disordered RuO2 layer on Ru(0001), with 3.8 OH per nm² (a model of ruthenium's native oxide), tetrakis(dimethylamido)hafnium adsorbed on a full inhibitor layer of butanethiol (bound by BuSH + OH* → C4H9S* + H2O; 3.8 per nm²), 1.57 nm² cell, gas at 10 Pa by transition-state theory on r2SCAN+rVV10 (remark: not checked against measurements; its electronic state is in doubt; one patch of a glass that a learned potential made; with estimated vibrations) → log10(θ) at adsorption-desorption equilibrium for the intact molecule, 250 °C, reactions ignored -5.0
amorphous Si3N4 with 4.3 NH2 and 4.3 NH per nm², HfCl4 adsorbed on a full inhibitor layer of (3-aminopropyl)triethoxysilane (bound by APTES → SiC9H22NO3* + H*; 1.7 per nm²), less one molecule per cell,, 1.16 nm² cell, gas at 10 Pa by transition-state theory on r2SCAN+rVV10 (remark: not checked against measurements; one patch of a glass that a learned potential made; the slab has a lower form; with estimated vibrations) → log10(θ) at adsorption-desorption equilibrium for the intact molecule, 250 °C, reactions ignored 0.0
bare W(110), dimethylbis(methylcyclopentadienyl)hafnium adsorbed on a full inhibitor layer of acetic acid (bound by AcOH → C2H3O2* + ½ H2; 7.4 per nm²), less one molecule per cell,, 1.48 nm² cell, gas at 10 Pa by transition-state theory on r2SCAN+rVV10 (remark: not checked against measurements; its electronic state is in doubt; with estimated vibrations) → log10(θ) at adsorption-desorption equilibrium for the intact molecule, 250 °C, reactions ignored -11.0
bare TiN(100), H2 adsorbed on a full inhibitor layer of hexafluoroacetylacetone (enol) (bound by Hhfac → C5HO2F6* + ½ H2; 2.8 per nm²), 1.78 nm² cell, gas at 10 Pa by transition-state theory on r2SCAN+rVV10 (remark: this method missed its lab check on layers' densities and losses) → log10(θ) at adsorption-desorption equilibrium for the intact molecule, 250 °C, reactions ignored -8.1
Mo(110) (clean surface), MoF6 adsorbed on a full inhibitor layer of ethanol (bound by EtOH → C2H5O* + ½ H2; 5.9 per nm²), less one molecule per cell,, 1.54 nm² supercell, gas pressure 10 Pa by transition-state theory on optB88-vdW//r2SCAN+rVV10 (remark: not checked against measurements; the inhibitors move aside, over an unknown barrier; the reference layer relaxed to a lower form; with estimated vibrations) → log10(θ) at adsorption-desorption equilibrium for the intact molecule, 400 °C, reactions ignored 0.0
Co native oxide surface model: wurtzite CoO(0001), 5.7 OH/nm², all bridging, MoO2Cl2 adsorbed on a full inhibitor layer of butylphosphonic acid (bound by BuPO3H2 → PC4H10O3* + H*; 2.8 per nm²), less one molecule per cell,, 1.40 nm² supercell, gas pressure 10 Pa by transition-state theory on r2SCAN+rVV10 (remark: not checked against measurements; with estimated vibrations) → log10(θ) at adsorption-desorption equilibrium for the intact molecule, 400 °C, reactions ignored 0.0
model native oxide of W: a-WO₃, 4.1 OH nm⁻², dicarbonyl(methylcyclopentadienyl)(nitrosyl)molybdenum adsorbed, 1.46 nm² supercell, gas pressure 10 Pa by transition-state theory on HSE06-D3(BJ)//r2SCAN+rVV10 (remark: not checked against measurements; one patch of a glass that a learned potential made) → log10(θ) at adsorption-desorption equilibrium for the intact molecule, 250 °C, reactions ignored -7.6
OH-terminated amorphous HfO₂ (6.7 OH nm⁻²), H2O adsorbed on a full inhibitor layer of CF3COOH (bound by CF3COOH + OH* → C2O2F3* + H2O; 4.2 per nm²), 1.19 nm² supercell, gas pressure 10 Pa by transition-state theory on optB88-vdW//r2SCAN+rVV10 (remark: r2SCAN+rVV10 missed its lab check on layers' densities and losses; one patch of a glass that a learned potential made) → log10(θ) at adsorption-desorption equilibrium for the intact molecule, 250 °C, reactions ignored -1.4
hexagonal La₂O₃(0001) surface with a hydroxyl density of 10.0 OH/nm², HfCl4 adsorbed on a full inhibitor layer of aniline (bound by aniline + OH* → C6H6N* + H2O; 3.3 per nm²), less one molecule per cell,, 1.20 nm² supercell, gas pressure 10 Pa by transition-state theory on rev-vdW-DF2//r2SCAN+rVV10 (remark: not checked against measurements; the slab has a lower form; the surface has many forms, and lower ones may exist; with estimated vibrations) → log10(θ) at adsorption-desorption equilibrium for the intact molecule, 250 °C, reactions ignored -1.3
Cu(100) (clean surface), HfCl4 adsorbed on a full inhibitor layer of butanethiol (bound by BuSH → C4H9S* + ½ H2; 5.9 per nm²), 1.01 nm² supercell, gas pressure 10 Pa by transition-state theory on rev-vdW-DF2//r2SCAN+rVV10 (remark: not checked against measurements; with estimated vibrations) → log10(θ) at adsorption-desorption equilibrium for the intact molecule, 250 °C, reactions ignored -10.7
clean β-Mo₂N-type tetragonal W₂N(001), bis(ethylcyclopentadienyl)ruthenium adsorbed, 1.46 nm² supercell, gas pressure 10 Pa by transition-state theory on optB88-vdW//r2SCAN+rVV10 (remark: not checked against measurements; crowded by its periodic images; its electronic state is in doubt; the adsorbed molecule has a nearly broken bond; the slab has a lower form) → log10(θ) at adsorption-desorption equilibrium for the intact molecule, 250 °C, reactions ignored 0.0
a-Al₂O₃ (F coverage: 7.2 nm⁻²), tetrakis(tert-butoxo)hafnium adsorbed, 2.22 nm² supercell, gas pressure 10 Pa by transition-state theory on ωB97M-V//r2SCAN+rVV10 (remark: not checked against measurements; includes a rearrangement of the surface; one patch of a glass that a learned potential made; the slab has a lower form) → log10(θ) at adsorption-desorption equilibrium for the intact molecule, 250 °C, reactions ignored 0.0
OH-terminated amorphous SiO₂ (4.1 OH nm⁻²), Mo(CO)6 adsorbed on a full inhibitor layer of octylphosphonic acid (bound by OctPO3H2 + OH* → PC8H18O3* + H2O; 4.1 per nm²), less one molecule per cell,, 1.45 nm² supercell, gas pressure 10 Pa by transition-state theory on r2SCAN+rVV10 (remark: not checked against measurements; one patch of a glass that a learned potential made; the reference layer relaxed to a lower form; the slab has a lower form; with estimated vibrations) → log10(θ) at adsorption-desorption equilibrium for the intact molecule, 250 °C, reactions ignored -8.7
amorphous MoO3 with 4.1 OH per nm² (a model of molybdenum's native oxide), carrying the product of Mo(MeCp)(CO)2(NO) → Mo(MeCp)(CO)(NO)* + CO, H2 adsorbed, 1.46 nm² supercell, gas pressure 10 Pa by transition-state theory on r2SCAN+rVV10 (remark: not checked against measurements; one patch of a glass that a learned potential made; the precursor's own reaction is doubtful) → log10(θ) at adsorption-desorption equilibrium for the intact molecule, 250 °C, reactions ignored -7.9
Ru(0001) (clean surface), bis(hexafluoroacetylacetonato)copper adsorbed on a full inhibitor layer of (dimethylamino)trimethylsilane (bound by SiMe3(NMe2) → SiC5H14N* + ½ H2; 1.9 per nm²), less one molecule per cell,, 1.57 nm² supercell, gas pressure 10 Pa by transition-state theory on r2SCAN+rVV10 (remark: not checked against measurements; with estimated vibrations) → log10(θ) at adsorption-desorption equilibrium for the intact molecule, 250 °C, reactions ignored 0.0
bare Pt(111), H2O adsorbed on a full inhibitor layer of butanal (bound by butanal → C4H7O* + ½ H2; 5.4 per nm²), 1.67 nm² cell, gas at 10 Pa by transition-state theory on optB88-vdW//r2SCAN+rVV10 (remark: r2SCAN+rVV10 missed its lab check on layers' densities and losses) → log10(θ) at adsorption-desorption equilibrium for the intact molecule, 250 °C, reactions ignored -11.4
hydroxylated rutile SnO₂(110) carrying 4.7 terminal OH per nm² and 4.7 bridging OH per nm², bis(ethylcyclopentadienyl)ruthenium adsorbed on a full inhibitor layer of (dimethylamino)trimethylsilane (bound by SiMe3(NMe2) + H* → SiC3H9* + C2H7N; 2.3 per nm²), less one molecule per cell,, 1.29 nm² supercell, gas pressure 10 Pa by transition-state theory on HSE06-D3(BJ)//r2SCAN+rVV10 (remark: not checked against measurements; sensitive to the slab's thickness; with estimated vibrations) → log10(θ) at adsorption-desorption equilibrium for the intact molecule, 250 °C, reactions ignored -5.4
bare C54-phase TiSi₂(001), MoCl5 adsorbed on a full inhibitor layer of bis(dimethylamino)dimethylsilane (bound by SiMe2(NMe2)2 → SiC4H12N* + C2H6N*; 1.3 per nm²), 1.57 nm² supercell, gas pressure 10 Pa by transition-state theory on rev-vdW-DF2//r2SCAN+rVV10 (remark: not checked against measurements; the inhibitors move aside, over an unknown barrier; the slab has a lower form; with estimated vibrations) → log10(θ) at adsorption-desorption equilibrium for the intact molecule, 400 °C, reactions ignored 0.0
Ge(100)-(2×1), with one H on each dimer atom, MoOCl4 adsorbed, 1.28 nm² cell, gas at 10 Pa by transition-state theory on r2SCAN+rVV10 (remark: not checked against measurements; an electron probably moves on adsorption) → log10(θ) at adsorption-desorption equilibrium for the intact molecule, 250 °C, reactions ignored -3.7